Computed values

* BaOsO<sub>4</sub>I (C2/m, #12): r²SCAN+rVV10 shifted to the HSE06 gap refractive index at long wavelengths 2.13, electronic permittivity 4.55, refractive index at 589 nm 2.42, birefringence at long wavelengths 0.165, birefringence at 589 nm 0.486, onset of direct absorption at 1 per μm 1.73 eV
* Fe<sub>4</sub>Nb<sub>2</sub>O<sub>9</sub> (iron niobium oxide) (Cc, #9): r²SCAN+U shifted to the HSE06 gap refractive index at long wavelengths 2.26, electronic permittivity 5.10, refractive index at 589 nm 2.39, birefringence at long wavelengths 0.098, birefringence at 589 nm 0.128, onset of direct absorption at 1 per μm 2.58 eV